HSE06 hybrid DFT predicts that gallium(III) nitride [R3m] ((0001) plane strained biaxially by +0.8%) has a calculated VBM–CBM gap of 2.95 eV. Experimentally, unstrained GaN (wurtzite, P63mc) has a band gap of 3.4 eV (at Γ). r2SCAN+SOC gives AuZr [P4/nmm] a calculated VBM–CBM gap of 0.00 eV.